First-principles data

## Al replacing Ta at the (10-12) twin boundary in TaN with the WC structure, substituting for Ta 1.8 Å from the boundary plane, one solute atom per 0.69 nm²
r2SCAN results
remark: not checked against measurements
segregation energy from a substitutional site in bulk TaN (negative if bound): -0.31 eV

## missing oxygen atom near the interface of o-Hf0.5Zr0.5O2(100) on a-Al2O3, 0.8 Å into the orthorhombic Hf0.5Zr0.5O2 from interface 1, at a site bonded to 1 Al + 1 Hf + 1 Zr
HSE06 results
remark: one site in one model; this method missed its lab check
transition level above valence band of orthorhombic Hf0.5Zr0.5O2 (+2/+1): 4.49 eV
transition level below conduction band of orthorhombic Hf0.5Zr0.5O2 (+2/+1): 1.08 eV
transition level above valence band of amorphous Al2O3 (+2/+1): 4.17 eV
transition level below conduction band of amorphous Al2O3 (+2/+1): 1.26 eV
transition level above valence band of orthorhombic Hf0.5Zr0.5O2 (+1/0): 4.63 eV
transition level below conduction band of orthorhombic Hf0.5Zr0.5O2 (+1/0): 0.93 eV

## amorphous-phase Zr2Al2O7, reaction Zr-O + HCl → Zr-Cl + H-O of one molecule with one Zr-O bond, at one 2.17 Å bond picked as typical, with the attacked Zr bonded to 8 O, and the leaving O to 1 Al and 2 Zr at angles of 97° and 112° to the bond, in the product
r2SCAN+rVV10 results
remark: a learned potential made the glass; other bonds change too; the molecule splits at another bond first; the attacked bond doesn't fully break
distance from the attacked Zr to the leaving O: 2.29 Å
distance from the attacked Zr to the molecule's Cl: 2.87 Å
distance from the molecule's Cl to the transferred H: 3.48 Å
distance from the leaving O to the transferred H: 0.98 Å

## hexagonal boron nitride, carbon–silicon complex (C_N–Si_B), at the measured lattice, charge +1, spin 1/2, about Cs symmetry, nucleus: N with 2 B at 1.44 to 1.45 Å and 1 Si at 1.67 Å, 2.76 Å from the atom with the most spin, mean of 2 alike
r2SCAN on HSE06 geometries results
quadrupole coupling eQVzz/h of ¹⁴N: -1.29 MHz
net spin on the atom (in its Voronoi cell): 0.019 electrons

## aluminium nitride (AlN) (F-43m), (111) slab, 20.2 Å slab, relaxed in the 1×1 cell, cut between atomic planes 1.89 Å apart, with Al outermost on one side and N on the other
r2SCAN results
remark: may depend on the slab's thickness; on a k-mesh that may miss the band edges
calculated band gap of the slab (with its surface states): 0.00 eV

## amorphous indium zinc oxide with an atomic In:Zn ratio of 2:1, Zn atom (bonded to 5 O; 2.90 Å from the defect) at interstitial H (charge -1; as H on metal; nearest metals Zn at 1.8 Å, In at 1.9 Å, Zn at 2.3 Å, Zn at 2.9 Å and In at 3.5 Å)
r2SCAN results
remark: such values missed their lab check; a learned potential made the glass; usually not the lowest form at this charge
quadrupole coupling C_Q of ⁶⁷Zn: -22.3 MHz
field-gradient asymmetry η: 0.52

## Cu–CF3C(O)CC(CF3)O bond scission in Cu(CF3C(O)CC(CF3)O)* on the Al/Cu-terminated (101) surface of θ-CuAl2, giving Cu* + CF3C(O)CC(CF3)O*
optB88-vdW//rev-vdW-DF2 results
remark: this method puts whole depositions too far uphill
reaction energy (each species adsorbed separately): -0.35 eV

## reaction H2* → 2 H* on Al-terminated RuAl(100) precovered with 5.6 I per nm², 1.07 nm² cell
harmonic transition-state theory on RPBE//rev-vdW-DF2 results
log10 of the backward rate constant in s⁻¹ (300 °C, per site at unit coverages): 2.8
log10 of the reaction probability per collision from the gas (300 °C, if the layer doesn't block it): -11.8

## gaseous Lu(C9H15O2)3(bipy) (C9H15O2 has SMILES CC(C)C(=O)C=C([O-])C(C)C), from the crystal with space group P-1, 4 formula units per primitive cell, hypothetical packing copied from the Er analogue
rev-vdW-DF2 results
dipole moment: 5.89 D
mean Lu-O bond length: 2.253 Å
mean Lu-N bond length: 2.512 Å

## reaction Ti(CH3)(NH2)Cp2* + H* → Ti(NH2)Cp2* + CH4* on N/Ti-terminated TiN(100)
harmonic transition-state theory on rev-vdW-DF2 results
remark: this method missed its lab check on barriers
log10 of the forward rate constant in s⁻¹ (200 °C, per site at unit coverages): 3.5
log10 of the forward rate constant in s⁻¹ (300 °C, per site at unit coverages): 5.2
log10 of the forward rate constant in s⁻¹ (400 °C, per site at unit coverages): 6.3
log10 of the backward rate constant in s⁻¹ (300 °C, per site at unit coverages): -10.1

## reaction Zr(CH3)2Cp2* → Zr(CH3)2(Cp)* + (Cp)* on Si-terminated ZrSi2(021) (axes c < a < b)
harmonic transition-state theory on r2SCAN+rVV10//rev-vdW-DF2 results
remark: the same calculation in rev-vdW-DF2 missed its lab check on barriers; the path may rise further; only an estimate, as no saddle converged
log10 of the forward rate constant in s⁻¹ (200 °C): -10.3
log10 of the forward rate constant in s⁻¹ (300 °C): -6.4
log10 of the forward rate constant in s⁻¹ (400 °C): -3.6
log10 of the backward rate constant in s⁻¹ (300 °C, per site at unit coverages): -10.2
log10 of the reaction probability per collision from the gas (300 °C): -13.1

## SiH2Cl2 + CH3CH2OH → SiHCl2OCH2CH3 + H2 (gas-phase protonolysis)
ωB97M-V//ωB97X-D3(BJ) results
reaction enthalpy at 298 K: -111.3 kJ/mol
Gibbs energy of reaction at 100 °C and 1 bar: -93.6 kJ/mol
Gibbs energy of reaction at 200 °C and 1 bar: -88.5 kJ/mol
Gibbs energy of reaction at 300 °C and 1 bar: -83.6 kJ/mol
Gibbs energy of reaction at 400 °C and 1 bar: -78.9 kJ/mol